Q: What does r2SCAN give for tetragonal Br5Cu2V (I4/m, #87)?
A: The net moment is 0.2 μB per atom.